Calculated properties

crystal & method & remark & Q = E$_f$ + E$_m$ (E$_f$ = 0 if no defect must form) [eV] \\
\hline
lattice diffusion of Au in fcc Cu & RPBE & the same calculation in r2SCAN missed its lab check & 1.57 \\